Compound, Symmetry, Case, Theory, Result
BaSeO3, "R3m, No. 160", -, r2SCAN, total (electronic + ionic) dielectric constant 13.1
Ba2CuWO6, "I4/m, No. 87", temperature: 300, "Boltzmann equation in PET-OMat, on a structure that the potential relaxed and DFT didn't", "relative coherence contribution to the lattice thermal conductivity at 300 K (BTE, machine-learned potential) 8.77 %; relative contribution of four-phonon processes to the scattering of heat-carrying modes at 300 K, from the Boltzmann transport equation with a machine-learned potential 11.6 %; mean free path above which phonons carry half of the heat at 300 K (Boltzmann transport, machine-learned potential) 12.2 nm; lattice thermal conductivity along the a axis at 300 K from the Boltzmann transport equation with a machine learning interatomic potential 3.78 W/m·K; κL along b at 300 K (BTE, MLIP) 3.78 W/m·K; lattice thermal conductivity κL in the c direction at 300 K from the phonon BTE with a machine learning interatomic potential 2.36 W/m·K"